DFT results

GGA-PBEsol gives ordered GdNiGe₀.₅Si₀.₅ (P-6m2, no. 187) an electronic density of states near the Fermi level (within about 0.2 eV) of 1.107 states/eV per atom, a spin polarization near EF of -8.14 %, a largest local spin magnetic moment μ_spin of 6.799 μ_B, an isotropic shear modulus μ (Hill approximation) of 26.70 GPa, a VRH Young's modulus of 72.53 GPa and a C11 of 178.0 GPa.
optB88-vdW gives Ru₅Ga intermetallic (Cmmm, no. 65) (cell parameters taken from Fe₅Ga) an electronic density of states near the Fermi level (within about 0.2 eV) of 0.905 states/eV per atom.
r²SCAN+D3(BJ)+SOC predicts that TiPtZn intermetallic (Cmcm, no. 63) has an electronic density of states near the Fermi level (within about 0.2 eV) of 0.408 states/eV per atom.
optB88-vdW gives TiIrGe (P-6m2) (-0.75% uniaxial strain along [0001]) an electronic density of states near the Fermi level (within about 0.2 eV) of 0.673 states/eV per atom, an average Fermi velocity of 4.225 10⁵ m/s, a strain energy per atom of 0.603 meV per atom and a σ (uniaxial, tension positive) of -2.345 GPa.
r²SCAN predicts that RbNaCdF6 (P312) (remark: doubtful: a missing or small moment may come from starting with too little spin, or none) has an electronic density of states near the Fermi level (within about 0.2 eV) of 1.218 states/eV per atom.
MS2 gives the copper indium antimonide CuInSb (P3m1, no. 156) an electronic density of states near the Fermi level (within about 0.2 eV) of 0.417 states/eV per atom and an average Fermi velocity of 10.58 10⁵ m/s.
r²SCAN predicts that the strontium platinum silicide SrPtSi₃ (I4mm, no. 107) has an electronic density of states near the Fermi level (within about 0.2 eV) of 0.292 states/eV per atom, an isotropic shear modulus μ (Hill approximation) of 57.51 GPa, a VRH Young's modulus of 146.2 GPa, a C11 of 169.9 GPa, a C12 of 64.83 GPa and a C13 of 76.19 GPa.
r²SCAN gives Rh₂LaB₂P (I4/mmm, no. 139) an electronic density of states near the Fermi level (within about 0.2 eV) of 0.087 states/eV per atom.
rev-vdW-DF2 gives the yttrium lutetium silver oxide YLuAgO₂ (I4mm, no. 107) an electronic density of states near the Fermi level (within about 0.2 eV) of 0.204 states/eV per atom.
GGA-PBEsol gives the zirconium arsenide Zr₂As (I4/mmm, no. 139) (at 16 GPa) an electronic density of states near the Fermi level (within about 0.2 eV) of 0.528 states/eV per atom.
vdW-DF-cx predicts that LaPtSi (I41md) (-1.5% biaxial strain in the (001) plane, other dimensions held) has an electronic density of states near the Fermi level (within about 0.2 eV) of 0.628 states/eV per atom, a strain energy per atom of 7.706 meV per atom and a mean biaxial stress (tension positive) of -3.878 GPa.
GGA-PBEsol predicts that BaIrNiZn intermetallic (R3m, no. 160) has an electronic density of states near the Fermi level (within about 0.2 eV) of 0.559 states/eV per atom, an average Fermi velocity of 3.632 10⁵ m/s, an isotropic shear modulus μ (Hill approximation) of 25.86 GPa, a VRH Young's modulus of 69.98 GPa, a C11 of 186.8 GPa and a C12 of 85.85 GPa.